We ran DFT (r2SCAN) on the (100) surface of α-VIr (space group Cmmm) (11.5 Å film) and found that its mean nearest-neighbour (NN) spacing is 2.446 Å, its film thickness (nucleus to nucleus) is 10.78 Å and its minimum nearest-neighbour distance is 2.221 Å.

We ran WC on the (110) facet of cubic Mg2AuAg (space group Fm-3m) (6.9 Å film) (remark: doubtful: it includes the strain energy of another functional's geometry) and found that its E_surf is 0.96 J/m2.

When the (101) facet of tetragonal Hf2Ge (space group I4/mcm) (10.2 Å film) is calculated with HSE03, the work function Φ is 3.51 eV.

We ran DFT (r2SCAN) on the (11-20) facet of hexagonal V4AlC2P (space group P-6m2) (7.4 Å film) and found that its E_surf is 2.81 J/m2.